Calculated properties

r²SCAN+U predicts that Cu$_{2}$FeF$_{6}$ (space group P2$_{1}$/c, no. 14) (at 300 K) has a median free path ℓ of the phonons that carry heat of 14 nm, a median speed of heat-carrying phonons of 2.2 km s⁻¹ and a median τ of heat-carrying phonons of 5.3 ps.